Computed values

Within r2SCAN+U, PtNiBi2O6 [R3, No. 146] (T = 600 K) is found to have a κ_ph of 2.5 W m-1 K-1, a lattice thermal conductivity κ_l in the absence of isotopic disorder of 2.5 W m-1 K-1, a phonon thermal conductivity for a grain size of 100 nm of 1.9 W m-1 K-1, a thermal diffusivity of the lattice of 0.81 mm²/s, an isochoric heat capacity per unit volume of 3.12 MJ/(m³ K) and a specific-heat-weighted anharmonic phonon linewidth in percent of frequency of 7.5.